Calculated properties

Experimentally, ZrO2 (amorphous) has a mean surface energy of 0.7 J/m² (surface enthalpy, derived from experimental data). DFT (PBEsol) gives polar orthorhombic ZrO2 (100) (5.3 Å film) (remark: doubtful: the cells may differ in a second way, such as a distortion that only some of them made, so their differences needn't come from the stated change) a surface energy γ of 1.28 J/m^2.

DFT (PBE) gives ordered SnS1.25Te0.25Se0.5 [Cm] (remark: doubtful: it includes the strain energy of another functional's geometry) an enthalpy of formation of -0.23 eV/atom.

PET-OMat-S (machine-learned potential) predicts that W3Re (0001) [R-3m] (3.6 Å film) has a surface energy γ of 3.17 J/m^2.

r2SCAN+D3(BJ) predicts that Hg_Cu (site 1 of 2) in ordered CuIn0.25Ga0.75O2 [P2/m] (1 in 8) has a ΔE_sub of 1.71 eV.

PET-OMAD-S (machine-learned potential) gives Bi_Te in PbSnSeTe [R3m] (1 in 7) a ΔE_sub of 1.08 eV.

DFT (PBEsol) predicts that ordered Sc0.5Ga0.5N [P3m1] has a max. Γ phonon freq. (computed cell) of 694.8 1/cm.

r2SCAN meta-GGA gives Ta2Nb2C3 [Cm] a density of states N(E) averaged over approximately E_F ± 0.4 eV of 0.303 states/eV per atom.

rSCAN predicts that neutral v_N (next to 3 Hf and 3 Ti) in Hf2Ti2CN3 [R-3m] (32-atom cell, from the pure elements) (remark: doubtful: it includes the strain energy of another functional's geometry) has a formation energy of 3.32 eV.

DFT (PBE) gives neutral v_Ge (next to 4 Ge) in ordered Ge0.75Sn0.25 [P-4m2] (32-atom cell) an average nearest-neighbor outward relaxation at the defect site of -0.400 Å and a largest host-atom relaxation distance of 0.427 Å.

DFT (PBEsol) predicts that the (001) surface of rutile VO2 [P42/mnm] (5.6 Å film) has a surface energy γ of 1.24 J/m^2.

DFT (PBE) gives CrAu4 [I4/m] a lattice constant a of 6.523 Å, a cell length c of 4.086 Å, a density ρ of 16.04 g cm⁻³, an average nearest-neighbour interatomic distance of 2.878 Å and a minimum distance between any two atoms of 2.875 Å.

In the lab, K (bcc, Im-3m) shows a mean surface energy of 0.149 J/m². r2SCAN+rVV10 gives bcc K (001) (7.8 Å film) (remark: doubtful: it includes the strain energy of another functional's geometry) a surface energy γ of 0.14 J/m^2.